{"compound": "Ti4Cr2Ga3C3", "space_group": "C2/c", "method": "r²SCAN", "electric field gradient Vzz at Cr [×10²¹ V/m²]": 0.67, "EFG asymmetry parameter η at the Cr site": 0.26, "Cr quadrupolar coupling constant CQ (absolute value) [MHz]": 2.42, "Cr NQR frequency ν_NQR (highest line) [MHz]": 1.22}
{"compound": "Tl3YPu2S6", "space_group": "C2/m", "method": "r2SCAN+rVV10", "absolute local spin moment on Pu including SOC [μ_B]": 4.53}
{"compound": "Ba4NpZr3O12", "space_group": "Im-3m", "method": "r²SCAN", "electron effective mass m* [mₑ]": 16.00}
{"compound": "Sc(O2)(PO4)", "space_group": "P21/c", "method": "HSE", "magnitude of the largest O magnetic moment within atomic spheres [μ_B]": 0.56}
{"compound": "MgPd3Sb", "space_group": "P2/m", "method": "r²SCAN", "small-sphere absorption in water over the 400–700 nm range [μm²/μm³]": 20, "small-sphere absorption in water over the 700–1350 nm range [μm²/μm³]": 5.3}
{"compound": "BaCuIn4", "space_group": "Cmcm", "method": "r²SCAN", "In 5p orbital occupancy per atom": 2.2, "mean energy of the filled indium 5p states measured from the Fermi level [eV]": -2.76}
{"compound": "Rb2NiBr6", "space_group": "Fm-3m", "method": "r2SCAN+U+rVV10", "density of states at the Fermi level [per eV per atom]": 0.51}
{"compound": "CaScPd2As2", "space_group": "P63/mmc", "method": "r²SCAN", "volume [A^3/atom]": 19.1}